Simulation summary

1. hexagonal B6 Nb2 Sc1 (P6/mmm, no. 191): PET-OMAD-S (machine-learned potential) bulk modulus B 235 GPa